- Cu2Ba4O7 in P2_1/c, monoclinic: r2SCAN electron mass (along b) 4.1 m_e, electron mass (at 10° from c) 9.5 m_e, electron mass (at 10° from the normal to the bc plane) 22 m_e